Simulation summary

LDA on r²SCAN+rVV10 geometries run on free-standing slab model of the anatase (I41/amd) TiO2 (101) surface containing 4 cation layers, under -2% biaxial strain, clean surfaces (remark: not checked against measurements) finished: surface formation energy (mean of both faces, relative to the equally strained crystal) = 0.76 J/m2, magnitude of the vacuum potential step across the slab = 0.01 eV
LDA on rescaled PBEsol geometries run on WSi2, (2 1 -3)-oriented surface, C11b structure, unreconstructed, vicinal to (110) (remark: not checked against measurements) finished: surface formation energy = 2.87 J/m2
LDA on r²SCAN+rVV10 geometries run on M-phase (P21/c) Hf0.5Zr0.5O2 (011) film with 8 layers of metal ions and vacuum on both sides, alternating Hf/Zr layers, coverage of 2 H2O per 38 Å² surface cell on each side (remark: the same calculation in r2SCAN+rVV10 missed its lab check) finished: surface formation energy (mean of both faces, relative to the crystal and free H2O at 0 K) = 0.08 J/m2, reaction energy per H2O taken up by the bare film (negative if exothermic) = -1.971 eV
LDA on r²SCAN+rVV10 geometries run on a free-standing (110) film of 6 cation layers cut from monoclinic (P21/c) ZrO2, bare (remark: not checked against measurements) finished: surface formation energy (mean of both faces) = 1.55 J/m2, total energy relative to the bulk m-phase (P21/c) = 622.7 meV per cation, magnitude of the vacuum potential step across the slab = 0.00 eV
LDA on r²SCAN+rVV10 geometries run on isolated slab with 6 metal-atom layers built from bulk P42/nmc HfO2 in the (110) orientation, Miller indices referred to a 3.6 × 3.6 × 5.2 Å cell, 2×1 surface cell, clean surfaces, symmetry-constrained (remark: not checked against measurements; keeps its phase only while its symmetry is held) finished: surface formation energy (mean of both faces) = 2.25 J/m2, total energy relative to the bulk m-phase (P21/c) = 724.5 meV per cation, magnitude of the vacuum potential step across the slab = 0.00 eV
r²SCAN on r²SCAN+rVV10 geometries run on 6-cation-layer rutile (P42/mnm) GeO2(101) slab in vacuum, 2×1 slab, coverage of 5 H2O per 46 Å² on each face (remark: the same calculation in r2SCAN+rVV10 missed its lab check) finished: surface formation energy (mean of both faces, relative to the crystal and free H2O at 0 K) = -0.63 J/m2, reaction energy per H2O taken up by the bare film (negative if exothermic) = -1.400 eV
r²SCAN+rVV10//rev-vdW-DF2 run on (010) orthorhombic ZrSi2 surface (Cmcm), outer planes as cut: Si2/Zr/Si/Si at depths of 0.0/2.1/2.9/4.5 Å, axes: 3.7 × 14.8 × 3.7 Å (remark: not checked against measurements) finished: surface formation energy (at mid-range chemical potentials) = 2.30 J/m2
LDA on r²SCAN+rVV10 geometries run on a free-standing (11-20) film of 10 cation layers cut from wurtzite (P63mc) GaN, at +2% biaxial strain, bare (remark: not checked against measurements) finished: surface formation energy (mean of both faces, relative to the equally strained crystal) = 1.90 J/m2, energy relative to the bulk wurtzite (P63mc) phase without strain = 395.8 meV per cation, energy of the equally strained crystal that it was cut from relative to the bulk wurtzite (P63mc) phase without strain = 42.4 meV per cation, magnitude of the vacuum potential step across the slab = 0.00 eV
optB88-vdW//rev-vdW-DF2 run on (001) orthorhombic Rh2Si surface (Pnma), outer planes as cut: Rh/Rh/Si/Rh at depths of 0.0/1.0/1.3/2.0 Å, axes: 5.5 × 3.9 × 7.4 Å (remark: not checked against measurements) finished: surface formation energy (at mid-range chemical potentials) = 2.67 J/m2
r²SCAN+rVV10 run on 4-cation-layer rutile (P42/mnm) SnO2(110) slab in vacuum, 2×1 slab, coverage of 1 NH3 per 43 Å² on each face (remark: not checked against measurements) finished: surface formation energy (mean of both faces, relative to the crystal and free NH3 at 0 K) = 0.83 J/m2, formation energy from bulk rutile (P42/mnm) and free NH3 molecules at 0 K = 277.0 meV per cation, reaction energy per NH3 taken up by the bare film (negative if exothermic) = -1.850 eV
RPBE//rev-vdW-DF2 run on (210) orthorhombic TiSi surface (Pnma), outer planes as cut: Si2/Si2/Ti2/Ti2 at depths of 0.0/1.6/1.8/2.3 Å, axes: 6.5 × 3.6 × 5.0 Å (remark: not checked against measurements) finished: surface formation energy (at mid-range chemical potentials) = 1.86 J/m2
RPBE//rev-vdW-DF2 run on (211) tetragonal CuAl2 surface (I4/mcm), outer planes as cut: Al/Al/Al/Cu at depths of 0.0/0.1/0.4/0.7 Å, axes: 6.0 × 6.0 × 4.9 Å (remark: not checked against measurements) finished: surface formation energy (at mid-range chemical potentials) = 1.13 J/m2
RPBE//rev-vdW-DF2 run on TaSi2 (P6422), (11-21) surface, outer planes as cut: Si/TaSi/TaSi2/TaSi at depths of 0.0/0.1/0.4/0.8 Å (remark: not checked against measurements) finished: surface formation energy = 1.81 J/m2
optB88-vdW//rev-vdW-DF2 run on (001) orthorhombic Ni2Si surface (Pnma), outer planes as cut: Si/Ni/Ni/Si at depths of 0.0/0.4/1.2/1.6 Å, axes: 5.0 × 3.7 × 7.0 Å (remark: not checked against measurements) finished: surface formation energy (at mid-range chemical potentials) = 1.98 J/m2
LDA on r²SCAN+rVV10 geometries run on substrate-free (-201) film of beta-Ga2O3 (C2/m) made up of 6 cationic layers, indexed with a = 12.2 Å, b = 3.0 Å, c = 5.8 Å, slab cell relaxed in plane, per-area values normalized to the as-cut area, no adsorbates (remark: not checked against measurements) finished: surface formation energy (mean of both faces) = 1.09 J/m2, energy relative to the bulk β (C2/m) phase = 254.5 meV per cation, magnitude of the vacuum potential step across the slab = 0.00 eV
RPBE on rescaled PBEsol geometries run on cubic Mo (Im-3m), (5 5 -2)-oriented surface, unreconstructed (110) vicinal (remark: not checked against measurements) finished: surface formation energy = 2.83 J/m2
PBEsol on r²SCAN+rVV10 geometries run on a free-standing (100) film of 6 cation layers cut from cubic (fluorite, Fm-3m) CeO2, with 2 H2O taken up on each face per 29 Å² cell (remark: the same calculation in r2SCAN+rVV10 missed its lab check) finished: surface formation energy (mean of both faces, relative to the crystal and free H2O at 0 K) = -0.03 J/m2, reaction energy per H2O taken up by the bare film (negative if exothermic) = -1.536 eV
rev-vdW-DF2 run on (001) orthorhombic NiSi surface (Pnma), outer planes as cut: Ni/Ni/Si/Si at depths of 0.0/0.7/1.3/2.2 Å, axes: 5.2 × 3.4 × 5.6 Å (remark: not checked against measurements) finished: surface formation energy (at mid-range chemical potentials) = 2.91 J/m2, surface formation energy (Si-poor limit) = 2.75 J/m2, surface formation energy (Si-rich limit) = 3.08 J/m2
PBEsol on r²SCAN+rVV10 geometries run on a free-standing (01-12) film of 8 cation layers cut from α (corundum, R-3c) Al2O3, indexed on a 4.8 × 4.8 × 13.0 Å cell, with 1 HCl taken up on each face per 24 Å² cell (remark: not checked against measurements) finished: surface formation energy (mean of both faces, relative to the crystal and free HCl at 0 K) = 0.63 J/m2, relative energy (bulk R-3c corundum plus free HCl at 0 K taken as zero) = 119.3 meV per cation, reaction energy per HCl taken up by the bare film (negative if exothermic) = -1.828 eV
optB88-vdW//rev-vdW-DF2 run on ScSi (Cmcm), (100) surface, axes: 4.0 × 9.9 × 3.7 Å (remark: not checked against measurements) finished: surface formation energy = 1.96 J/m2
r²SCAN+rVV10 run on freestanding (10-10)-oriented film of wurtzite AlN (P63mc, 6 cation layers thick), 2×1 slab, coverage of 4 H2O per 31 Å² on each face (remark: this method missed its lab check) finished: surface formation energy (mean of both faces, relative to the crystal and free H2O at 0 K) = -2.56 J/m2, reaction energy per H2O taken up by the bare film (negative if exothermic) = -2.503 eV
r²SCAN+rVV10 run on freestanding (10-10)-oriented film of wurtzite ZnO (P63mc, 6 cation layers thick), 2×1 cell, with 1 × (O replaced by 2 Cl) on each face per 34 Å² cell (remark: not checked against measurements) finished: surface formation energy (mean of both faces, relative to the crystal and free HCl and H2O at 0 K) = 0.13 J/m2, energy relative to the bulk wurtzite (P63mc) phase and free HCl and H2O at 0 K = 23.3 meV per cation, E(products) − E(reactants) per O replaced by 2 Cl when the clean slab reacts with HCl and liberates H2O = -2.431 eV, magnitude of the vacuum potential step across the slab = 0.01 eV, ionization potential change ΔI compared with the bare slab (bulk valence band top to vacuum level, both faces averaged) = 0.89 eV
optB88-vdW//rev-vdW-DF2 run on CuAl (C2/m), (111) surface, outer planes as cut: Cu/AlCu/Cu/Al2 at depths of 0.0/0.3/0.7/1.4 Å, axes: 12.1 × 4.1 × 6.9 Å (remark: not checked against measurements) finished: surface formation energy (at mid-range chemical potentials) = 1.50 J/m2
r²SCAN+rVV10 on rescaled PBEsol geometries run on (11-28) hexagonal Co surface (P6_3/mmc), unreconstructed (0001) vicinal (remark: not checked against measurements) finished: surface formation energy = 2.93 J/m2; vs experimental value: Co (Fm-3m): mean surface energy 2.282 J/m² (high temperature, near melting point)